Simulation summary

LDA run on As2 Ge1 O8 Sr1 (#12) finished: volume = 12.7 Å³ per atom
GGA-PBEsol run on As2 Lu1 O8 Sc1 (#119), shear strain of +4.5% between the [001] and [100] directions finished: energy relative to the unstrained cell = 5.697 meV/atom, shear stress = 3.362 GPa